Computed values

With r²SCAN, we obtain for monoclinic CuLi5O8P2 (Pm, monoclinic) a formation energy per atom of -2.4 eV atom⁻¹.
With r²SCAN, we obtain for orthorhombic AlSi2Zr2 (Immm, orthorhombic) a formation energy per atom of -0.8 eV atom⁻¹.
With r2SCAN+rVV10, we obtain for TlAgCeCl6 (P-31c) a formation energy per atom of -1.7 eV atom⁻¹.
With r²SCAN, we obtain for trigonal Ag4In3Sc2 (P-3m1, trigonal) a formation energy per atom of -0.3 eV atom⁻¹.
Calculations on monoclinic HfMn3P2 (C2/m, monoclinic) with r²SCAN yield a formation energy per atom of -0.7 eV atom⁻¹.
Calculations on tetragonal CFeMgNi2 (P4/mmm, tetragonal) with r²SCAN yield a formation energy per atom of 0.0 eV atom⁻¹.
Calculations on cubic GaLi2Rh (F-43m, cubic) with r²SCAN yield a formation energy per atom of -0.5 eV atom⁻¹.
Calculations on monoclinic GeS2SeY4 (P2/m, monoclinic) with r²SCAN yield a formation energy per atom of -2.0 eV atom⁻¹.
Calculations on orthorhombic C6H4INS2 (P212121, orthorhombic) with r2SCAN+rVV10 yield a formation energy per atom of 0.1 eV atom⁻¹.
With r²SCAN, we obtain for orthorhombic N5NpTa2 (Cmcm, orthorhombic) a formation energy per atom of -1.3 eV atom⁻¹.
Calculations on tetragonal Al8IrY2 (P4/mmm, tetragonal) with r²SCAN yield a formation energy per atom of -0.6 eV atom⁻¹.
Calculations on rhombohedral Cl4Na6O (R-3c, rhombohedral) with r²SCAN yield a formation energy per atom of -1.9 eV atom⁻¹.